Q: What does SCAN give for PdSe (Fm-3m) (remark: doubtful: it includes the strain energy of another functional's geometry)?
A: The total energy with respect to the P42/m structure is 160.5 meV per atom.